Computed values

At the HISS level, CaRu2Ge2 (I4/mmm) (remark: without LO-TO splitting) shows an ω_max(Γ) of 305 cm-1.

According to PET-MAD-S 1.6 (machine-learned potential), Co3Si (P6_3/mmc) (uniaxial [0001] strain of +2.4%, laterally clamped) (remark: without LO-TO splitting) has an ω_max(Γ) of 349 cm-1.